DFT results

| Crystal | Symmetry | Case | Method | Surface energy per unit area [J m-2] |
|---|---|---|---|---|
| YMn2PN | Cmcm | (100) surface, 3.6 Å film | DFT-PBEsol | 2.26 |